{"formula": "Zr2Si", "sg": "P-62m", "xc": "r2SCAN", "elastic tensor component C33 [GPa]": 189.3, "elastic tensor component C44 [GPa]": 89.25, "Poisson's ratio (Voigt–Reuss–Hill average)": 0.255, "longitudinal wave velocity of the polycrystalline aggregate [km s⁻¹]": 6.289, "S-wave velocity of the polycrystalline material [km s⁻¹]": 3.607, "θ_D from elastic constants [K]": 440.8}
{"formula": "BaAu3Bi3", "sg": "P63/m", "xc": "PBEsol", "elastic tensor component C33 [GPa]": 92.04, "elastic tensor component C44 [GPa]": 22.37, "Poisson's ratio (Voigt–Reuss–Hill average)": 0.360, "longitudinal wave velocity of the polycrystalline aggregate [km s⁻¹]": 2.512, "S-wave velocity of the polycrystalline material [km s⁻¹]": 1.174, "θ_D from elastic constants [K]": 130.3}